{"compound": "orthorhombic Ba4La3Ge13", "space_group": "Cmcm", "method": "r2SCAN", "density [g/cm³]": 5.94, "cohesive energy [eV/atom]": 4.18, "states at Fermi level [per eV per atom]": 0.321}
{"compound": "monoclinic HgZn37MnPtTe40", "space_group": "Pm", "method": "HSE06", "calculated band gap [eV]": 0.0}
{"compound": "orthorhombic SrNb6O16", "space_group": "Amm2", "method": "a search for surface states (r2SCAN)", "remark": "a learned potential puts a cut that couldn't be used 0.30 J/m² lower; the crystal distorts in a learned potential", "calculated reach of empty surface states into the gap [eV]": 0.45, "calculated reach of filled surface states into the gap [eV]": 0.18, "calculated part of the gap that surface states fill [eV]": 0.63}
{"compound": "orthorhombic SrLaNiCu2(010)", "space_group": "Cmcm", "system": "without spin polarization", "method": "r2SCAN", "surface energy [J/m²]": 0.7}
{"compound": "Zn3Ga6Al4Ge3P16", "space_group": "P-43n", "method": "r2SCAN+rVV10", "shear modulus [GPa]": 55, "Young's modulus [GPa]": 137}
{"compound": "triclinic Li2CaMgAl2N4", "space_group": "P-1", "method": "an estimate of Ce³⁺'s light (r2SCAN+U ΔSCF and a learned potential's force constants)", "estimated Stokes shift of Ce³⁺ [eV]": 0.24, "estimated width of each of Ce³⁺'s two emission bands at 300 K [meV]": 217}
{"compound": "trigonal W2Te3Se", "space_group": "P3m1", "method": "r2SCAN+rVV10", "bulk modulus [GPa]": 43}
{"compound": "orthorhombic Ni3GaAlSi4(100)", "space_group": "Imm2", "system": "without spin polarization", "method": "r2SCAN", "surface energy [J/m²]": 1.5}
{"compound": "rhombohedral TlAlO2", "space_group": "R-3m", "method": "r2SCAN", "density [g/cm³]": 8.73, "energy above competing phases [meV/atom]": 229, "cohesive energy [eV/atom]": 4.94, "states at Fermi level [per eV per atom]": 0.09}
{"compound": "BaLa9Al2N8", "space_group": "P4mm", "method": "r2SCAN", "shear modulus [GPa]": 45, "Young's modulus [GPa]": 114}
{"compound": "monoclinic Si2SeS3", "space_group": "C2/c", "method": "r2SCAN", "volume [Å³ per atom]": 25}
{"compound": "rhombohedral Ba2TeSe", "space_group": "R-3m", "method": "r2SCAN+rVV10", "calculated band gap [eV]": 2.0}